DFT results

Compound; Symmetry; Case; Functional; DOS near EF (about ±0.4 eV) [states/eV per atom]
Ca2Zn7Ga; P-4m2; -; LDA; 0.424
Ca2Ir4InGe3; P-4m2; -; r2SCAN-L; 0.425
BaPtZn3; I4mm; neutral zinc vacancy defect (5-fold site), supercell size: 25 atoms; r2SCAN; 0.463
Pt5GeP; P4/mmm; -; r2SCAN; 0.422
Cs2NbBr2I4; I4/mmm; neutral bromine interstitial, supercell size: 36 atoms; HSE06; 0.332
TaW2Mo5; I4/mmm; -; r2SCAN; 0.456
Mg14GaSn; P-6m2; neutral magnesium vacancy defect (next to 1 Ga, 10 Mg and 1 Sn), supercell size: 32 atoms; BLYP; 0.430
Ag2TeS; Cmc21; -; LDA; 0.162
Y2Sn3Sb; I4_1/amd; neutral neon in an interstitial position, supercell size: 24 atoms; r2SCAN; 0.283
Pt3Si; I4/mcm; -; r2SCAN; 0.349
Al2NAs; P3m1; -; r2SCAN; 0.075
PdAu12Ag3; P4/mmm; neutral Au-on-Ag antisite (site 2 of 2), 32-atom cell; r2SCAN; 0.294